Formula	Space group	Functional	Result	lab value
tetragonal Os₂CoGe	I4/mcm, tetragonal	DFT (r2SCAN)	ρ 15.58 g/cm^3; formation energy with respect to competing phases 393 meV/atom; E_coh per atom 5.87 eV atom⁻¹; density of states at the Fermi level 1.10 per eV per atom	-
monoclinic Eu₂GaTaO₆	P2₁/c, monoclinic	DFT (PBE)	ρ 8.64 g/cm^3; formation energy with respect to competing phases 30 meV/atom; E_coh per atom 6.04 eV atom⁻¹	-
rhombohedral Ba₃Pb₄Te₅Se₂	R3m, rhombohedral	r²SCAN+rVV10	ρ 6.71 g/cm^3; formation energy with respect to competing phases 28 meV/atom; E_coh per atom 3.88 eV atom⁻¹	-
orthorhombic USi	Imma, orthorhombic	DFT (PBE)	ρ 12.18 g/cm^3; formation energy with respect to competing phases -72 meV/atom; E_coh per atom 5.80 eV atom⁻¹; density of states at the Fermi level 1.43 per eV per atom	USi (ζ, orthorhombic, Pnma): density 10.4 g/cm³